DFT results

With DFT (r2SCAN), we obtain for Ti3Os2Zn in P4/mmm a volume of 14.8 Å³ per atom.
Calculations on Mg3MnTe4 in P-4m2 with DFT (r2SCAN) yield a volume of 33.2 Å³ per atom.
With DFT (r2SCAN), we obtain for Ti3Nb3Sn2 in R32 a volume of 18.3 Å³ per atom.
With DFT (r2SCAN), we obtain for NaBC4N4 (sodium tetracyanoborate) in Fd-3m a volume of 20.5 Å³ per atom.
With DFT (r2SCAN), we obtain for GdIrGe2 in Immm a volume of 19.2 Å³ per atom.
With DFT (r2SCAN), we obtain for CaPd8 in I4/mmm a volume of 15.8 Å³ per atom.
With DFT (r2SCAN), we obtain for Li2Th2Zn15 in R-3m a volume of 16.0 Å³ per atom.
Calculations on VSbO5 in C2/c with r²SCAN+U yield a volume of 14.4 Å³ per atom.
With DFT (r2SCAN), we obtain for SrZnMoF7 in P2_1/c a volume of 13.1 Å³ per atom.
Calculations on TiW3N4 in Pm-3m with DFT (r2SCAN) yield a volume of 10.0 Å³ per atom.
Calculations on YMgO in Cmce with DFT (r2SCAN) yield a volume of 21.0 Å³ per atom.
Calculations on AcSi3 in P6_3/mmc with DFT (r2SCAN) yield a volume of 21.4 Å³ per atom.